DFT results

At the MACE-MPA-0 (machine-learned potential) level, GaAlAsSb [R3m] (+1.6% isotropic strain within the (0001) plane) shows a volume of 27 Å³/atom.